Calculated properties

crystal, system, method, remark, result
aqueous acid attack by H3O⁺ on cluster-modeled low-k organosilicate (Si(CH3)(OH)2-OSiH3) with hydrolytic Si-O bond rupture, "4 additional explicit water molecules, 1 M etchant, associative mechanism", r2SCAN-D4/SMD//B3LYP-D4, "this method missed its lab check; the change with temperature is unreliable; probably too high, as the hydronium must stay beside the bond", common logarithm of the transition-state theory (TST) rate per bond per second in 1 molar etchant at 80 °C -0.4; common logarithm of the transition-state theory (TST) rate per bond per second in 1 molar etchant at 160 °C 0.2
aqueous-phase silicon–germanium bond oxidation of Si(OH)3-GeH3 (a model cluster for SiGe) with H2O2 as the oxidant and F⁻ present, "nonconcerted oxidation, 3 additional explicit H₂O, 1 M preformed etchant complex", LC-ωPBE-D3(BJ)/SMD//B3LYP-D4, this method missed its lab check; the change with temperature is unreliable; ωB97M-V's barriers for Ge and SiGe are far above those from measured etch rates, log10(k_Eyring/s⁻¹) per bond at 80 °C with 1 mol/L pre-associated etchant -1.5
Ge-O hydrolysis step in acidic wet etching of GeO2 (modeled by the Ge(OGeH3)2(OH)-OGeH3 cluster) with aqueous H3O⁺, "3 additional explicit water molecules, 1 M etchant, associative mechanism", ωB97M-V/C-PCM//B3LYP-D4, "this method missed its lab check; the change with temperature is unreliable; probably too high, as the hydronium must stay beside the bond", common logarithm of the transition-state theory (TST) rate per bond per second in 1 molar etchant at 80 °C 4.0; common logarithm of the transition-state theory (TST) rate per bond per second in 1 molar etchant at 160 °C 3.6
cleavage of the Al–N bond by HCl in water for the AlCl2(H2O)-NH2 cluster model of AlN, "explicit solvation by 3 extra waters, 1 molar etchant in preassociated form, bond from metal to entering group formed first", r2SCAN-D4/SMD//B3LYP-D4, "this method missed its lab check; the change with temperature is unreliable; the metal has fewer neighbors than in many solids, so may react far more easily than its film; the metal may hold too few waters; ωB97M-V's barriers on metals are below measured ones", log10(k_Eyring/s⁻¹) per bond at 80 °C with 1 mol/L pre-associated etchant -0.3
aqueous cleavage of the Ga-N bond of GaCl2(H2O)-NHGa(OH)2(H2O) (a cluster model of GaN) by H2O2 (keeping its O-O bond), "3 added explicit waters, c(etchant) = 1 mol/L, via initial addition of the new group to the metal", r2SCAN-D4/SMD//B3LYP-D4, "this method missed its lab check; the change with temperature is unreliable; the metal has fewer neighbors than in many solids, so may react far more easily than its film; the metal may hold too few waters; ωB97M-V's barriers on metals are below measured ones; forms with a further bridge, which can be much lower, were left out", common logarithm of the transition-state theory (TST) rate per bond per second in 1 molar etchant at 80 °C 2.6
aqueous oxidation of the Si-Sb bond of SiH2(OH)-SbH2 (a cluster model of antimony-doped silicon) by H2O2 with HCl, "nonconcerted oxidation, 3 additional explicit H₂O, 1 M preformed etchant complex", ωB97M-V/C-PCM//B3LYP-D4, "this method missed its lab check; the change with temperature is unreliable; probably too high, as this functional overestimates saddles with a long O-O bond", log10(k_Eyring/s⁻¹) per bond at 80 °C with 1 mol/L pre-associated etchant -2.7
the aqueous cleavage of the Ga-As bond of Ga(OH)2(H2O)-AsH2 (a cluster model of GaAs) by OH⁻, "no further explicit waters, etchant at 1 mol/L, hydrolysis", r2SCAN-D4/SMD//B3LYP-D4, "this method missed its lab check; the metal has fewer neighbors than in many solids, so may react far more easily than its film; the metal may hold too few waters; with so few waters the barrier may be far off; ωB97M-V's barriers on metals are below measured ones", common logarithm of the transition-state theory (TST) rate per bond per second in 1 molar etchant at 25 °C -3.8
Ge–N bond scission in GeF3-NHGe(OH)3 (oxidized Ge nitride surface cluster) by aqueous H2O2 with retention of the O–O bond, "3 additional explicit water molecules, 1 M etchant, associative mechanism", ωB97M-V/C-PCM//B3LYP-D4, "this method missed its lab check; the change with temperature is unreliable; rough, as its top isn't a saddle", common logarithm of the transition-state theory (TST) rate per bond per second in 1 molar etchant at 80 °C 5.2